Simulation summary

[DFT-LDA] Ag₃Pt₄Zn (space group I4/mmm, #139) (remark: doubtful: it includes the strain energy of another functional's geometry): ΔHf = -0.07 eV atom⁻¹